{"formula": "Al2Cu", "sg": "I4/mcm", "case": "Ni randomly substituted for Cu, 19% of Cu sites, equivalent to 6.2 per 100 total lattice sites", "xc": "DFT (PBEsol)", "mass density [g cm⁻³]": 4.52, "relative volume difference from the pristine crystal with the same number of sites (uncertain by 0.5 percentage points or more) [%]": -1.3}
{"formula": "CCHCHCO(a) → CCHCHC(a) + O(a) on the Pt(111) facet", "xc": "rev-vdW-DF2", "breaking C-O bond distance at the TS [Å]": 1.97, "imaginary frequency of the transition state (magnitude, rigid slab) [cm⁻¹]": 442, "total net Bader charge of the adsorbed species in the TS geometry [e]": -0.76, "zero-point vibrational energy correction to the forward reaction barrier [eV]": -0.09}
{"formula": "Si(100)-(2×1), with one OH and one H on each dimer, and every OH on the same side of the row", "case": "reaction O-H* + Zr(NMe2)4 → O-Zr(NMe2)3* + HNMe2 (first ligand exchange), 1.18 nm² cell", "xc": "rev-vdW-DF2//r2SCAN+rVV10", "remark": "not checked against measurements; other bonds change too", "reaction energy after byproduct desorption, relative to the separated reactants [eV]": -1.56, "net energy change for adsorption plus surface reaction, starting from separated reactants and excluding product desorption [eV]": -2.77, "energy change on desorption of the product molecule (adsorbed → gas) [eV]": 1.21}
{"formula": "antipolar Pbca phase of ZrO2 with 6.25% Sn substitution on the cation sublattice", "case": "polar-phase (111) in-plane lattice, ε_∥ = -2%, this phase in its lowest-energy epitaxial orientation, single quasirandom Zr30Sn2O64 supercell", "xc": "r2SCAN+rVV10", "remark": "not checked against measurements", "short lattice constant of the pseudocubic cell [Å]": 5.000, "intermediate axis length of the pseudocubic unit cell [Å]": 5.048, "length of the longest pseudocubic cell edge [Å]": 5.223}
{"formula": "hydroxylated alpha-Al2O3 (0001) carrying 15.3 × 10¹⁴ bridging OH/cm²", "case": "band of the C-H stretch of CH bonded to two C and Ru (the lower in wavenumber of 2 such; 3 modes per cell) at the reacting site after the step Ru(chd)(CO)3 → Ru(chd)(CO)2* + CO (chd = 1,3-cyclohexadiene), in-plane cell area of 1.4 nm²", "xc": "DFT (PBEsol)", "remark": "not checked against measurements; the product may have lower forms", "infrared intensity I_⊥ (per cell, field perpendicular to the surface plane) [km/mol]": 6.4}
{"formula": "gas-phase abstraction Ru(MeCp)2 + OH → Ru(cyclo[C(CH2)CHCHCHCH])(MeCp) + H2O", "xc": "PBE0-D3(BJ)//ωB97X-D3(BJ)", "remark": "the same calculation in ωB97M-V missed its lab check on activation energies", "activation enthalpy ΔH‡ at 298 K for the doublet pathway from isolated reactants [kJ/mol]": -25.7}
{"formula": "pristine Rh(111)", "case": "surface Rh atom (bonded to 9 Rh, and to Co of the adsorbate; level with the adsorbate-free surface's top heavy atom) beside intact adsorbed CoCp2, adsorbate coverage of 1.01 per nm²", "xc": "RPBE ΔSCF on r2SCAN+rVV10 geometries", "remark": "its lab check passed, but had no case like this; partly dissociated, with a bond stretched by over 18%; includes a rearrangement of the slab", "Rh 3d5/2 binding energy (referenced to the Fermi level, calibrated to one measured line) [eV]": 306.96, "rhodium 3d5/2 core-electron binding energy shift (ΔCEBE) from the same level in the substrate [eV]": -0.26}
{"formula": "clean Ge(111)-2×2 with adatoms", "case": "reaction Si4H10(g) → Si2H5* + Si2H5* (dissociative adsorption; Si2H5 goes to the Ge rest atom and Si2H5 to the Ge adatom) at an adatom and the nearest rest atom (bare Ge and bare Ge), 1.66 nm² cell", "xc": "transition-state theory on rev-vdW-DF2//r2SCAN+rVV10", "remark": "r2SCAN+rVV10 missed its lab check on barriers", "log10 of the rate coefficient in s⁻¹ for crossing the barrier out of the adsorbed state at 300 °C": 5.8, "log10 of the rate coefficient in s⁻¹ for crossing the barrier out of the adsorbed state at 400 °C": 6.7, "log10 of the rate coefficient in s⁻¹ for crossing the barrier out of the adsorbed state at 500 °C": 7.4}
{"formula": "beta-Si3N4", "sg": "P63/m", "case": "Os on Si's site, charge +2, spin 1, about Cs symmetry, nucleus: Si with 4 N at 1.71 to 1.79 Å, 3.1 Å from the atom with the most spin, mean of 2 alike", "xc": "hybrid DFT (HSE06)", "remark": "the ground state is unsure; the isotropic part lacks core polarization", "Si-29 contact hyperfine constant [MHz]": -6.28, "anisotropic part b of the silicon-29 hyperfine interaction (where A∥ = a + 2b) [MHz]": -0.96}
{"formula": "uncovered (110) surface of SnO2 with the rutile structure", "case": "ordered monolayer of the phosphonic acid C4H11O3P (R-PO(OH)2 → RPO3H* + H*, R = butyl, H* on a surface anion)", "xc": "rev-vdW-DF2", "remark": "not checked against measurements; sensitive to the slab's thickness; a small difference, which magnifies errors; at one density or more, not every molecule is bonded to the surface; at one density or more, protons moved, so the layer isn't quite the equation's product; at one density or more, a proton has passed between the heads, so the equation gives their average form", "ΔE per added molecule (3.11 → 4.66 molecules/nm², ΔE < 0 favorable) [eV]": -1.4}
{"formula": "CH2CH2OH adsorbed on Mo(110) precovered with 1.7 C6H6 per nm²", "case": "1.75 nm² cell", "xc": "rev-vdW-DF2", "d_min(C–Mo), adsorbate C to surface Mo [Å]": 2.28, "d_min(H–Mo), adsorbate H to surface Mo [Å]": 2.13, "d_min(O–Mo), adsorbate O to surface Mo [Å]": 2.32, "maximum C-H bond length within the adsorbate [Å]": 1.14, "adsorbate C–C bond length [Å]": 1.52, "length of the C–O bond in the adsorbed state [Å]": 1.46}
{"formula": "Al2Au", "sg": "Fm-3m", "case": "suspended 0.57 nm diameter [110]-oriented nanowire, 6-atom Al4Au2 repeat unit, axial transport at 300 K", "xc": "RPBE on rescaled r2SCAN geometries", "remark": "not checked against measurements; partly reconstructed from the ideal cut; gapped, so only thermal carriers conduct and the value is very unsure; run without spin, though it may be magnetic", "conductance in the ballistic limit [G₀]": 0.665, "G_ballistic/A [×10¹⁵ S/m²]": 0.196, "ballistic conductance per area normalized to the bulk value": 0.281, "conductivity relative to bulk at the same constant relaxation time": 0.107}
{"formula": "ordered AlSb0.5As0.5", "sg": "P-4m2", "case": "cobalt interstitial (Co_i), alloy with ordered site occupancies", "xc": "DD-RSH-CAM", "remark": "a lower state may be missing; a charge may not be stable; a further charge may be stable; this method missed its lab check", "most positive thermodynamically stable charge state [e]": 2}
{"formula": "amorphous In-Ga mixed oxide with a molar In-to-Ga ratio of 1:1", "case": "O atom (bonded to 4 In; 2.79 Å from the defect) at interstitial H (charge +1; as a hydroxyl; nearest metals Ga at 2.4 Å, Ga at 2.7 Å, In at 2.8 Å, In at 2.8 Å and In at 2.8 Å)", "xc": "DFT (r2SCAN)", "remark": "not checked against measurements; a learned potential made the glass; without the cell's charged background, about 0.2 eV higher per unit of positive charge; with the core hole its sign may differ", "initial-state ΔBE(O 1s) vs. the O mean in the defect-free film [eV]": 0.44, "initial-state oxygen 1s core-electron binding energy minus that of the same atom without the defect [eV]": 0.28}
{"formula": "gas-phase dissociative ionization e⁻ + Hf(NMe2)(OMe) → Hf(OMe) + NMe2⁺ (rearranged) + 2 e⁻", "xc": "PBE0-D3(BJ)//ωB97X-D3(BJ)", "remark": "not checked against measurements", "thermochemical threshold at 0 K [eV]": 9.65}
{"formula": "Ag", "sg": "Fm-3m", "case": "He interstitial at the (111) ISF", "xc": "PBEsol on rescaled r2SCAN geometries (VASP)", "remark": "not checked against measurements", "minimum segregation energy over the fault sites (E_seg < 0 when bound) [eV]": -0.052}